DFT results

formula	symmetry	system	method	remark	result
NbSrO$_3$	Cmcm	-	r2SCAN	-	net moment 0.00 μB/atom
ZnFe7Si4O16	Pmn21	-	r2SCAN+U	-	net moment 0.00 μB/atom
CrGaMn$_2$S$_4$	P-3m1	-	r2SCAN	-	energy of formation -0.85 eV/atom
MgTi3V2Si2O16	C2/m	-	r2SCAN	-	energy of formation -2.94 eV/atom
ZnCoS2	I-42d	(110) surface, slab: large	the study of adsorption in HSE06+D4 (starting from r2SCAN+rVV10's structures)	-	adsorption energy of CO by HSE06+D4 -0.92 eV
(110) SnInZnN$_3$ surface	Cc	-	r2SCAN+rVV10	-	surface energy 1.72 J/m2
delta-AlLiO$_2$	-	-	HSE06	-	net moment 0.00 μB/atom
Gd$_2$O$_3$	R-3c	-	r2SCAN	-	largest atomic moment 6.85 μB; magnetisation 0.00 T; lead of parallel spins over the best other order -5 meV per magnetic atom
BaKCsO$_2$	P2$_1$2$_1$2$_1$	-	HSE06+D3	-	calculated least direct gap 2.89 eV; calculated band gap with spin-orbit coupling 2.88 eV; density 4.64 g/cm³; energy above competing phases 43 meV/atom
CaNiSi2	Cmcm	-	r2SCAN+rVV10	-	net moment 0.00 μB/atom
MgHgAs4	F222	(010) surface	r2SCAN	may be polar	surface energy 0.68 J/m2
CsHf$_{12}$B$_{16}$Bi$_7$	P3m1	-	r2SCAN	-	density 10.19 g/cm³; energy above competing phases 42 meV/atom; cohesive energy 6.09 eV/atom; states at Fermi level 0.18 per eV per atom
MnRuAl2	Fm-3m	-	OFR2	-	net moment 0.00 μB/atom
Hf$_8$PdAs$_4$Te$_8$	R-3m	-	r2SCAN	-	bulk modulus 58 GPa
Mg$_2$GeSeBrCl$_3$	P3m1	-	HSE06	-	calculated least direct gap 3.18 eV; calculated band gap with spin-orbit coupling 2.83 eV
(010) Ag$_3$Y$_3$Ba$_2$NaTe$_9$ surface	Cmcm	-	PBEsol	-	work function 3.32 eV
Mg3VS4	P-3m1	-	r2SCAN+rVV10	-	shear modulus 60 GPa; Young's modulus 145 GPa
Rh$_6$Cu$_2$KO$_{12}$	C2/m	-	r2SCAN	the magnetic order is undecided	net moment 0.14 μB/atom
Ba3ZrIr2O9	P63/mmc	-	r2SCAN	-	volume 13.9 Å³/atom
BiRhO3	R-3	-	HSE06+D3	-	volume 14.0 Å³/atom
Ir$_3$Os$_8$Mn$_2$Hf$_{11}$	P-3m1	-	r2SCAN	-	volume 16.8 Å³/atom
MgBiO$_3$	R3	-	HSE06	-	calculated band gap 1.98 eV
(100) ordered RuGe$_{0.5}$Si$_{0.5}$ surface	P2$_1$	-	r2SCAN	-	work function 4.58 eV
(01-13) Ru$_2$B surface	P-3m1	-	r2SCAN	-	surface energy 1.76 J/m2